Simulation summary

Pb3HfF10 [Pmmm, No. 47] by PET-MAD-S 1.6 (machine-learned potential) → formation enthalpy -3.06 eV per atom
laffittite (AgHgAsS3) by MACE-MPA-0 (machine-learned potential) → formation enthalpy -0.12 eV per atom
RhPtAl2 [P4/mmm, No. 123] by DFT-PBEsol → formation enthalpy -1.01 eV per atom
InGaAlN3 [Cm, No. 8] by DFT (r2SCAN) (remark: doubtful: it includes the strain energy of another functional's geometry) → formation enthalpy -0.70 eV per atom
Co2Pd2Ni [R3m] by PET-OMat-S (machine-learned potential) → formation enthalpy 0.06 eV per atom
AuAlO2 [R-3m, No. 166], relaxed from R-3m by MACE-MPA-0 (machine-learned potential) → formation enthalpy -2.00 eV per atom
HfTaNi2 [P4/mmm, No. 123] by DFT (r2SCAN) (remark: doubtful: it includes the strain energy of another functional's geometry) → formation enthalpy -0.22 eV per atom
Hf2CS2 [I4/mmm, No. 139] by DFT-PBE (remark: doubtful: it includes the strain energy of another functional's geometry) → formation enthalpy -0.88 eV per atom
CaZn2AsBi [P3m1, No. 156] by PW91 (remark: doubtful: it includes the strain energy of another functional's geometry) → formation enthalpy -0.43 eV per atom
LiVP3O10H [C2, No. 5] by DFT (r2SCAN) (remark: doubtful: it includes the strain energy of another functional's geometry) → formation enthalpy -2.26 eV per atom
lithium barium fluoride (LiBaF3) [Pm-3m, No. 221] by DFT-PBE → formation enthalpy -3.51 eV per atom
TaMoTe4, two-dimensional crystal by PET-OMAD-S (machine-learned potential) → formation enthalpy -0.28 eV per atom